{"formula": "PdRuTe4", "sg": "#14", "xc": "r2SCAN", "dip position in the reflection spectrum [nm]": 450, "reflectance at the dip [%]": 47}
{"formula": "K2Ag2Te3", "sg": "Cmcm", "xc": "r2SCAN+rVV10", "dip position in the reflection spectrum [nm]": 720, "reflectance at the dip [%]": 22}